Computed values

An O–S defect pair (O_{i}–S_{C}) in 4H-silicon carbide in P6_3mc (4H polytype, charge +1, spin 1/2, on the quasi-cubic site of C, about C1 symmetry, nucleus: Si with 4 C at 1.81 to 1.89 Å, 1.81 Å from the atom with the most spin) was studied in DFT-HSE06 (remark: this charge is never the stable one; the isotropic part lacks core polarization), where its isotropic ²⁹Si hyperfine coupling a equals 30.2 MHz and its axial ²⁹Si hyperfine coupling b (A∥ = a + 2b) equals -1.19 MHz.